DFT results

According to r2SCAN, Zr₂Co₂Pb [Cmmm, #65] has a rigidity modulus of 53 GPa and a Young's modulus of 136 GPa.
According to r2SCAN, Ti₂FeSi₂ [C2/m, #12] has a rigidity modulus of 99 GPa and a Young's modulus of 243 GPa.
According to r2SCAN, Nd₂Co₃Al₉ [Cmcm, #63] has a rigidity modulus of 78 GPa and a Young's modulus of 191 GPa.
According to r2SCAN, RhCuB [Fdd2, #43] has a rigidity modulus of 68 GPa and a Young's modulus of 183 GPa.
At the r2SCAN level, Sc4ZrN4 [C2/m] shows a rigidity modulus of 134 GPa and a Young's modulus of 320 GPa.
At the r2SCAN level, Sc7Sn3N2 [I4/mmm] shows a rigidity modulus of 56 GPa and a Young's modulus of 141 GPa.
According to r2SCAN+U, NaDyCu₆O₈ [Pm3̄, #200] has a rigidity modulus of 56 GPa and a Young's modulus of 152 GPa.
At the r2SCAN level, BaCu₂(AsO₄)₂ [P2₁/c, #14] shows a rigidity modulus of 23 GPa and a Young's modulus of 62 GPa.
At the r2SCAN level, LaPtAl₃ [I4mm, #107] shows a rigidity modulus of 49 GPa and a Young's modulus of 126 GPa.
According to r2SCAN+U, CaFeSi₄O₁₀ [P4/ncc, #130] has a rigidity modulus of 35 GPa and a Young's modulus of 95 GPa.
At the r2SCAN level, NbV2C [Cmcm] shows a rigidity modulus of 153 GPa and a Young's modulus of 383 GPa.
At the r2SCAN level, BaFeF₄ [Cmc2₁, #36] shows a rigidity modulus of 23 GPa and a Young's modulus of 62 GPa.
According to r2SCAN+rVV10, InSbBr₆ [C2, #5] has a rigidity modulus of 8 GPa and a Young's modulus of 19 GPa.
According to r2SCAN+rVV10, MoTeSe [Cm, #8] has a rigidity modulus of 26 GPa and a Young's modulus of 66 GPa.
According to r2SCAN+D4, titanium trisulfide [P2₁/m, #11] has a rigidity modulus of 26 GPa and a Young's modulus of 64 GPa.
According to r2SCAN+U, Gd₂WO₆ [P2₁2₁2₁, #19] has a rigidity modulus of 61 GPa and a Young's modulus of 161 GPa.
According to r2SCAN, TiW₂Re [F4̄3m, #216] has a rigidity modulus of 122 GPa and a Young's modulus of 320 GPa.
According to r2SCAN, HfVAs [Pnma] has a rigidity modulus of 98 GPa and a Young's modulus of 238 GPa.
At the r2SCAN+rVV10 level, Sr₂Cu₂CoO₂Se₂ [I4/mmm, #139] shows a rigidity modulus of 42 GPa and a Young's modulus of 110 GPa.
According to r2SCAN, YZr₄N₄ [I4/m, #87] has a rigidity modulus of 127 GPa and a Young's modulus of 313 GPa.
According to r2SCAN, Ca₈MnFe₂N₈ [C2/m, #12] has a rigidity modulus of 49 GPa and a Young's modulus of 122 GPa.
According to PBEsol, Ag₂BiCuSe₄ [I4̄, #82] has a rigidity modulus of 11 GPa and a Young's modulus of 32 GPa.
At the r2SCAN level, K3In3Bi2 [Cmcm] shows a rigidity modulus of 6 GPa and a Young's modulus of 16 GPa.
At the r2SCAN+rVV10 level, Si₂TeSe [Pm, #6] shows a rigidity modulus of 15 GPa and a Young's modulus of 37 GPa.